DFT results

1. C₄H₇LiO₂ in #14: HSE06 hybrid DFT theoretical least direct gap 7.00 eV, theoretical band gap with spin-orbit coupling 7.00 eV
2. VFr₂TeSe₂ in #12: HSE06 hybrid DFT theoretical least direct gap 2.03 eV, theoretical band gap with spin-orbit coupling 2.00 eV